orthorhombic calcium zirconate (12 GPa) was studied in MS2, where its theoretical band gap equals 4.5 eV.
Within DFT-PBEsol, magnesium nickel oxide (Mg5Ni3O8) (R-3m) (magnetic ordering: UUD) is found to have a net magnetic moment of 0.1 μB per atom.
Within DFT-r2SCAN, Al2B3P4As (R3m) (-3% biaxial strain in the (0001) plane) (remark: doubtful: the gap is so narrow that the bands may be crossed or inverted) is found to have a theoretical smallest direct gap of 1.508 eV.
nickel zinc oxide (Ni3ZnO7) (R-3) ((0001) in-plane biaxial strain of -1%) was studied in DFT-PBEsol, where its energy relative to the unstrained cell equals 2.260 meV/atom and its mean in-plane stress, positive in tension equals -3.463 GPa.
Within PBEsol+DMFT, palladium platinum germanide (PdPt3Ge8) (Pm-3m) is found to have a largest lasting moment of a d shell in the paramagnet of 0.018 μB, a largest instantaneous moment of a d shell of 0.781 μB and a mass enhancement of the quasiparticles of 1.002.
Within EAM (force field), intermetallic Ti2Co7 (Fmmm) is found to have a volume of 13 Å³ per atom.
TiMoS2Te2 (P-6m2) ((0001) in-plane biaxial strain of +2.25%) was studied in DFT (LDA) (remark: doubtful: the smearing may have much effect on the result), where its density of states within about 0.2 eV of the Fermi level equals 0.651 states/eV per atom and its largest spin moment on one atom equals 0.000 μB.
Within DFT-HSE06, iron tin selenide (Fe3SnSe2) (P6_3/mmc) (with the lattice vectors of Fe3SnTe2) is found to have a net magnetic moment of 1.4 μB per atom.
Within DFT-PBEsol, MgMoF6 (P-31c) is found to have a net magnetic moment of 0.2 μB per atom.
Within PBEsol+DMFT, calcium copper oxide (CaCuO2) (Cmmm) ((010) in-plane biaxial strain of -3%) is found to have a theoretical band gap of 1.1 eV. When unstrained CaCuO2 (P4/mmm) is measured, the band gap is 1.5 eV.
manganese gallium selenide (Mn2Ga2Se5) (P-3m1) was studied in PBEsol+DMFT (remark: not the ground state), where its largest lasting moment of a d shell in the paramagnet equals 4.488 μB and its largest instantaneous moment of a d shell equals 4.531 μB.
Within MS1, Cr3Ru (Cmcm) (remark: doubtful) is found to have a net magnetic moment of 0.4 μB per atom.